First-principles data

Compound	Space group	System	Functional	Remark	Result
Bi2TeSe2	Cm	-	HSE06+D3(BJ)	doubtful: it includes the strain energy of another functional's geometry	energy of mixing from Bi2Te3 and Bi2Se3 in the R3m structure -1.178 meV/atom
Ca5Mg4Al	P4/mmm	(101) surface, 7.6 Å film	DFT-LDA	doubtful	density of states within about 0.2 eV of the Fermi level 0.985 states/eV per atom